(110) MnMoO₄ surface (C2/m) / r²SCAN+U / surface energy 0.38 J/m²
(10-10) Al₃GaP₄ surface (P3m1) / DFT (r2SCAN) / surface energy 0.89 J/m²